First-principles data

With r²SCAN+rVV10, we obtain for ZrTe$_{2}$ (#12) a states at Fermi level with spin-orbit coupling of 0.28 per eV per atom.
Calculations on La$_{2}$Pt$_{3}$AgSn$_{4}$ (#115) with r²SCAN yield a states at Fermi level with spin-orbit coupling of 0.42 per eV per atom.
With r²SCAN, we obtain for Hf$_{2}$PtP (#11) a states at Fermi level with spin-orbit coupling of 0.33 per eV per atom and a cohesive energy with spin-orbit coupling of 6.37 eV/atom.
With r²SCAN, we obtain for CeAc$_{2}$PaN$_{4}$ (#10) a states at Fermi level with spin-orbit coupling of 0.43 per eV per atom.
Calculations on ThGe2 (Cmmm) with r²SCAN yield a states at Fermi level with spin-orbit coupling of 0.31 per eV per atom.
With r²SCAN, we obtain for Sr$_{8}$PtAg$_{2}$ (#12) a states at Fermi level with spin-orbit coupling of 0.73 per eV per atom.
With r²SCAN+rVV10, we obtain for Sc$_{6}$SnBi$_{2}$Te$_{3}$ (#12) a states at Fermi level with spin-orbit coupling of 0.40 per eV per atom.
With r²SCAN, we obtain for La$_{3}$Pt$_{2}$Sn$_{4}$ (#12) a states at Fermi level with spin-orbit coupling of 0.58 per eV per atom.